{"formula": "gallium mononitride", "case": "W at an interstitial site, charge +3, spin 1/2, about Cs symmetry, nucleus: Ga with 4 N at 1.90 to 1.97 Å, 2.95 Å from the atom with the most spin, mean of 2 alike", "xc": "HSE06", "remark": "the isotropic part lacks core polarization", "gallium-69 hyperfine parameter along the principal axis of weakest coupling [MHz]": 105, "⁶⁹Ga principal hyperfine coupling constant (second largest in magnitude) [MHz]": 106, "gallium-69 hyperfine parameter along the principal axis of strongest coupling [MHz]": 118}
{"formula": "beta-gallium sesquioxide", "case": "substitutional Cr impurity at the Ga site, charge 0, spin 3/2, on the Ga site with 6 O at a mean 2.00 Å, about Cs symmetry, nucleus: Ga with 6 O at 1.94 to 2.09 Å, 3.04 Å from the atom with the most spin, mean of 2 alike", "xc": "HSE06", "remark": "the isotropic part lacks core polarization", "gallium-69 hyperfine parameter along the principal axis of weakest coupling [MHz]": 21.7, "⁶⁹Ga principal hyperfine coupling constant (second largest in magnitude) [MHz]": 21.8, "gallium-69 hyperfine parameter along the principal axis of strongest coupling [MHz]": 24.5}